Crystal & Case & Theory & Deformation energy of the surface [eV] & Deformation energy of the adsorbate [eV] & Interaction energy of the deformed adsorbate and surface [eV] & Nonlocal dispersion term of the adsorption energy [eV] & Zero-point energy change on adsorption [eV] & Highest harmonic wavenumber of the adsorbate [cm-1] \\
\hline
H$_{2}$S/β-Si$_{3}$N$_{4}$(0001) with 6.0 nm⁻² Si–H and 6.0 nm⁻² NH & coverage 0.67 per nm², intact & r²SCAN+rVV10 & 0.01 & 0.00 & -0.28 & -0.12 & 0.03 & 2706 \\